Computed values

crystal; symmetry; case; theory; remark; result
cyclo[CCHCHCHCHCH]* on Mo(111); -; -; RPBE//rev-vdW-DF2; the same calculation in rev-vdW-DF2 missed its lab check; formation energy referenced to gas-phase CH₄ and H₂ 7.22 eV
amorphous MoO₃ surface bearing 4.1 OH groups per square nanometer, a model of the native oxide on Mo metal; -; reaction O-H* + Ru(EtCp)2 → O-Ru(EtCp)* + EtCpH (Ru(EtCp)2 = bis(ethylcyclopentadienyl)ruthenium), 1.46 nm² cell, gas at 10 Pa; transition-state theory on r2SCAN+rVV10; "this method missed its lab check on sticking probabilities; one patch of a glass that a learned potential made"; "log10(k_rev/s⁻¹) at 250 °C 7.9; log10 of the fraction of impinging molecules that react at 250 °C -5.0"
amorphous In-Ga-Zn oxide (In:Ga:Zn = 1:2:1); -; "O atom (of a hydroxyl; neighbours Ga at 1.85 Å (which has 4 O), Zn at 1.95 Å (4 O); H at 1.008 Å; 1.01 Å from the defect) at interstitial H (charge -1; as a hydroxyl; nearest metals Zn at 2.4 Å, Ga at 2.5 Å, Zn at 2.6 Å, Ga at 2.7 Å and Zn at 2.7 Å)"; LAK ΔSCF on r2SCAN geometries; "a learned potential made the glass; it may ionize in a larger cell; metals trap two of the electrons, and in HSE06 such forms are almost never as stable as charge +1; without the cell's charged background, about 0.2 eV higher per unit of positive charge"; E_B(O 1s) − ⟨E_B(O 1s, defect-free film)⟩ 0.43 eV
8-formula-unit perovskite SrTiO₃ cell containing 1 Mg in place of Ti and 1 vacant O site; -; lowest arrangement found, stress-free, space group P1, pseudocubic axes a ≤ b ≤ c; r2SCAN+rVV10; "not checked against measurements; its symmetry isn't settled; omits the quantum motion that keeps real SrTiO3 non-polar; includes local shifts around the defects"; "average polar displacement of Ti along a 0.020 Å; mean Ti polar displacement ⟨u_b⟩ 0.017 Å; avg. Ti polar shift ∥ c 0.001 Å"
Ga(CH₂)(CH₃)₂ + H₂O abstraction channel of the gas-phase Ga(CH₃)₃ + OH reaction; -; -; PBE0-D3(BJ)//ωB97X-D3(BJ); the same calculation in ωB97M-V missed its lab check on activation energies; enthalpy barrier at 298 K with respect to the free reactants on the doublet potential energy surface -61.1 kJ mol⁻¹
step in which surface-bound Al(CH₃CH(CH₂)CH₃)3 and TiI₄ react to leave Al(CH₃CH(CH₂)CH₃)3I and TiI₃ bound to the aluminum-terminated (110) face of gamma-TiAl; -; -; harmonic transition-state theory on RPBE//rev-vdW-DF2; "may include the slab's own magnetism; the program warned about an electronic state; close to its periodic image, so may depend on the cell's size; only an estimate, as no saddle converged"; log10 of the reverse rate constant in s⁻¹ at 300 °C, per site at unit coverages 0.2
reaction Co(cyclo[C(CHCH3)CHCHCHCH])(EtCp)* → Co(EtCp)* + cyclo[C(CHCH3)CHCHCHCH]* on Al/Co-terminated CoAl(110); -; -; RPBE//rev-vdW-DF2; this method puts whole depositions too far uphill; reaction energy for separately adsorbed reactants and products -1.84 eV
O-precovered Ru(0001) (0.25 ML, hcp sites, 2×2); -; C atom (bonded to 3 H and S) of intact adsorbed MeSH, coverage 0.99 per nm²; r2SCAN on r2SCAN+rVV10 geometries; -; "C Bader charge (ground state) -0.15 e; final-state Bader charge of C, including the core-hole charge -1.13 e; core-hole-induced increase in the adsorbate's Bader electron count (overestimates CT) 0.55"
Mg-doped InGaZnO₄ (R3m, 25% of Zn sites substituted, 3.1×10²¹ cm⁻³); -; crystal with Ga and Zn in separate layers, periodic array of neutral dopants, at the undoped r2SCAN lattice, no spin-orbit coupling; TASK on r2SCAN geometries; not checked against measurements; "conduction band velocity normalized to the undoped band's at the level one electron per dopant would reach (corrected for the dopant array's band folding) 1; spectral weight of the unfolded conduction band at the hypothetical E_F for n = N_dopant 98 %; Mg-projected weight of the conduction band at the E_F expected for one electron per dopant 0.3 %; percentage contribution of the replaced atom to the undoped conduction band, at the level it would fill to if each dopant gave one electron 1.9 %"
diamond cubic Si; Fd3̄m, no. 227; complex formed by Al on a lattice site and Ga on a lattice site, charge -1, spin 1/2, about C3v symmetry, nucleus: Ga with 3 Si at 2.37 Å and 1 Al at 2.60 Å, part of the defect and with the most spin; PBEsol on HSE06 geometries; -; net spin within the atom's Voronoi cell 0.218 electrons
nickel atom replacing sulfur in a free-standing 2H-MoS₂ monolayer; -; -; HSE06 hybrid DFT; such values missed their lab check; "(0/+) defect level above the top of the valence band 0.51 eV; (0/+) defect level below the bottom of the conduction band 1.71 eV; ε(+1/0) vs. vacuum -5.86 eV; (-/0) defect level above the top of the valence band 1.95 eV; (-/0) defect level below the bottom of the conduction band 0.27 eV; ε(0/-1) vs. vacuum -4.43 eV"
LaH₂ + NH₂ dissociation channel of the isolated LaH₂(NH₂) molecule; -; -; B2GP-PLYP-D3(BJ)//ωB97X-D3(BJ); not checked against measurements; D_0 4.15 eV
hydroxyl-covered (0001) face of alpha-Al₂O₃ bearing 15.3 bridged OH groups per square nanometre; -; "Si atom (in Cl5Si2; bonded to 3 Cl and Si) of the adsorbed product of the step O-H* + Si2Cl6 → O-Si(SiCl3)Cl2* + HCl (SiCl3 = trichlorosilyl), coverage 0.73 per nm²"; r2SCAN ΔSCF on r2SCAN+rVV10 geometries; "not checked against measurements; the product may have lower forms"; "ΔE_B(Si 2p3/2) relative to Si coordinated by 3 Cl and one Si in Si₂Cl₆ gas -3.23 eV; ΔBE_initial-state(Si 2p3/2) vs. Si bonded to 3 Cl and Si in Si₂Cl₆(g) -2.38 eV; final-state contribution to the Si 2p3/2 core-level shift relative to Si bonded to 3 Cl and Si in gas-phase Si₂Cl₆ -0.85 eV"
Al₃Sc; Pm3̄m, no. 221; Ti-for-Sc substitution; RPBE on r2SCAN geometries; not checked against measurements; E_sol(Ti), μ_Ti = E_bulk(Ti), μ_Sc = E_bulk(Sc) 0.33 eV
bare W(110) surface; -; "reaction Hf(OiPr)4 → C12H27HfO4* + H* (by C-H scission; Hf(OiPr)4 = tetraisopropoxohafnium) at a full inhibitor layer of acetylacetone (enol) (bound by Hacac → C5H7O2* + ½ H2; 2.7 per nm²), 1.48 nm² cell"; optB88-vdW//r2SCAN+rVV10; not checked against measurements; "transition-state energy referenced to the reactants at infinite separation 1.25 eV; surface reaction barrier starting from the adsorbed state 2.40 eV; transition-state destabilization by the inhibitor (positive if raised), inhibited minus uninhibited surface at their respective best sites 4.11 eV; E(adsorbed products) − E(separated reactants) 0.59 eV"
initially clean amorphous HfO₂ after adsorption of 7.5 HF/nm²; -; 1.20 nm² cell; r2SCAN+rVV10; "a rebuilt layer, which a real surface needn't reach; from a provisional projection; one patch of a glass that a learned potential made"; "mean O–Hf back-bond ICOHP on the unmodified surface (bonds that stay intact, surface O later lifted and bonded to 2 added H) -6.13 eV; post-modification average ICOHP of the intact back-bonds to Hf from a raised surface O coordinated to 2 added H -3.22 eV"
SiHCl₂* → SiHCl* + Cl* on the Si-terminated tetragonal MoSi₂(112) surface; -; -; harmonic transition-state theory on optB88-vdW//rev-vdW-DF2; "the same calculation in rev-vdW-DF2 missed its lab check on barriers; no saddle, as the path falls straight to the products"; "200 °C forward rate constant, log10(k/s⁻¹) 9.8; 300 °C forward rate constant, log10(k/s⁻¹) 10.2; 400 °C forward rate constant, log10(k/s⁻¹) 10.6; log10 of the reverse rate constant in s⁻¹ at 300 °C, per site at unit coverages 7.6"
a 3-atom Ag cluster on bare GaN(10-10); -; unreacted with the surface; rev-vdW-DF2; the same calculation in r2SCAN+rVV10 missed its lab check; energy of the heaped or upright form less the flat-lying form 0.53 eV
an adlayer of PtCp on Si-terminated PtSi(011) (axes b < a < c); -; 1.58 nm² cell; r2SCAN+rVV10//rev-vdW-DF2; not checked against measurements; "E_form per adsorbate (mean, 0.6 nm⁻², reference states Pt(s), CH₄(g), H₂(g)) 5.54 eV; E_form per adsorbate (mean, 1.9 nm⁻², reference states Pt(s), CH₄(g), H₂(g)) 5.56 eV; E_form per adsorbate (mean, 2.5 nm⁻², reference states Pt(s), CH₄(g), H₂(g)) 5.60 eV; E_form per adsorbate (mean, 3.2 nm⁻², reference states Pt(s), CH₄(g), H₂(g)) 5.65 eV; E_form per adsorbate (mean, 5.1 nm⁻², reference states Pt(s), CH₄(g), H₂(g)) 6.23 eV"
single Ir adatom at an Sb-substituted A-type step of Ir(111), with every second edge atom replaced by Sb; -; -; DFT (PBEsol); "the adatom is metastable, as it's lower once it enters or rearranges the surface; the added element's arrangement is assumed"; total-energy difference, adatom at the base of the step minus adatom on the terrace -1.382 eV
gas-phase formation of TiCl₃I and AlClI₂ from TiCl₄ and AlI₃ via ligand exchange; -; -; r2SCAN-D4//ωB97X-D3(BJ); not checked against measurements; reaction enthalpy ΔH_r (298 K) -1.0 kJ mol⁻¹
4H-SiC(11̄00)/SiO₂ interface structure; -; "Si dangling bond (backed by three C) with added F (charge 0; 0.5 Å into the amorphous SiO2 from the interface; nearest its centre are F at 0.8 Å, Si at 0.8 Å and C at 2.2 Å) in a stack"; PBEsol on HSE06 geometries; "atoms' shifts narrowly missed their lab check; one small model of the interface"; "defect-induced initial-state Si 2p binding-energy shift averaged over 3 atoms 3.1 Å from the defect center 0.02 eV; initial-state Si 2p XPS shift produced by the defect at a single atomic site 3.2 Å from its center 0.03 eV; initial-state Si 2p XPS shift produced by the defect at a single atomic site 3.5 Å from its center 0.04 eV; initial-state Si 2p XPS shift produced by the defect at a single atomic site 3.6 Å from its center 0.04 eV; defect-induced initial-state Si 2p binding-energy shift averaged over 2 atoms 3.7 Å from the defect center 0.06 eV; initial-state O 1s XPS shift produced by the defect at a single atomic site 3.9 Å from its center -0.10 eV"
O interstitial in amorphous In-Ga-Zn-O (In:Ga:Zn = 4:1:1); -; at a site where it rests at charge 0 as a peroxide ion, with O bonded to In at 2.12 Å, In at 2.29 Å, and O bonded to Ga at 2.07 Å, In at 2.17 Å, In at 2.49 Å; DD-PBE0; "a learned potential made the glass; not checked against measurements, and a related check on crystals missed; a single hole may be bound too weakly; one site in one model; includes a lasting rearrangement of the glass"; "(2-/-) defect level below the bottom of the conduction band 1.45 eV; (2-/-) defect level above the top of the valence band 1.53 eV"
gas-phase dissociation TaCl4(acac) → TaCl3(acac) + Cl; -; acac: acetylacetonato; r2SCAN-D4//ωB97X-D3(BJ); not checked against measurements; D_0 3.66 eV